DFT results

We ran r²SCAN+D3(BJ) on ordered BeTe₀.₂₅Se₀.₇₅ in Amm2, #38 and found that its E_f is -0.71 eV per atom.
We ran PBEsol on AgNa₂As in Cmcm, #63 and found that its E_f is -0.35 eV per atom.
We ran PET-OMat-S (machine-learned potential) on Sr6Bi3I2Br in C2/m and found that its E_f is -1.30 eV per atom.
We ran SevenNet-0 (machine-learned potential) on Zn₂Ag₃La in P6/mmm, #191 and found that its E_f is -0.25 eV per atom.
We ran WC on LiBa2NS in P4/mmm and found that its E_f is -1.10 eV per atom.
When Ca4NPTe in Cmcm is calculated with LDA, the E_f is -1.37 eV per atom.
We ran r2SCAN on SnAg₂Cu₂Sb in P4mm, #99 and found that its E_f is 0.11 eV per atom.
We ran OFR2 on IrLaSiP in P4/nmm, #129 (remark: doubtful: the cell isn't fully relaxed) and found that its E_f is -1.24 eV per atom.
We ran LDA on GaIn₂AlPSb₃ in Pm, #6 and found that its E_f is -0.11 eV per atom.
We ran r²SCAN+rVV10 on ZrHf₂S₄Se₂ in Cm, #8 (remark: doubtful: it includes the strain energy of another functional's geometry) and found that its E_f is -1.77 eV per atom.
We ran MACE-MPA-0 (machine-learned potential) on PdFe₄Cr in F-43m, #216 and found that its E_f is 0.06 eV per atom.
When ordered InP₀.₂₅As₀.₇₅ in Amm2, #38 is calculated with r2SCAN, the E_f is -0.38 eV per atom.
We ran WC on BaSr in Cmmm and found that its E_f is -0.03 eV per atom.
When Bi₂Ba₅O₂ in P4/mmm, #123 is calculated with MS1, the E_f is -1.77 eV per atom.
We ran LDA on LaYCo in Immm and found that its E_f is -0.09 eV per atom.
We ran r2SCAN on MgSnN₂ (magnesium tin nitride) in Cm, #8 and found that its E_f is -0.44 eV per atom.
We ran r²SCAN+rVV10 on Ga₂Se₂Te in R-3m, #166 and found that its E_f is -0.41 eV per atom.
We ran HSE06+D3(BJ) on Au₄S₄IBr₃ in P1, #1 and found that its E_f is -0.18 eV per atom.
When ZnCu₂Hf in P4/mmm, #123 is calculated with LDA, the E_f is 0.01 eV per atom.
We ran PET-OMAD-S (machine-learned potential) on SnAg₅ in P-62m, #189 and found that its E_f is -0.03 eV per atom.
When InAsO₄ (indium arsenate) in Cmmm, #65 is calculated with RPA@r²SCAN, the E_f is -1.53 eV per atom. As measured, InAsO4 (phase not stated) has a formation enthalpy of -233.8 kcal/mol (298 K).
We ran r²SCAN+SOC on MoV₂ in I4/mmm, #139 and found that its E_f is -0.09 eV per atom.
We ran vdW-DF3-opt2 on ordered Sn₀.₈₇₅Ge₀.₁₂₅ in I-42m, #121 and found that its E_f is 0.03 eV per atom.
We ran r2SCAN on RbLaSnBr6 in P312 and found that its E_f is -1.85 eV per atom.
We ran HSE06 on HfZrTi8Mn2 in P-1 and found that its E_f is 0.17 eV per atom.
When HfTiSe2Te2 in P2/m is calculated with MS0 (remark: doubtful: it includes the strain energy of another functional's geometry), the E_f is -1.02 eV per atom.
We ran r2SCAN on PtAgAs in F-43m, #216 and found that its E_f is 0.02 eV per atom.
When HgCdSTe in Cm, #8 is calculated with SOGGA11, the E_f is -0.36 eV per atom.
We ran PBEsol on Bi₄In₄CdS in R3m, #160 and found that its E_f is -0.03 eV per atom.
When La₂Cd₂Sb₂N in I4/mmm, #139 is calculated with mBEEF, the E_f is -0.72 eV per atom.
When PtAuScMg in P4mm, #99 is calculated with rSCAN, the E_f is -0.94 eV per atom.
We ran r²SCAN+SOC on In₂Cu₂B in Immm, #71 (remark: doubtful: it includes the strain energy of another functional's geometry) and found that its E_f is 0.36 eV per atom.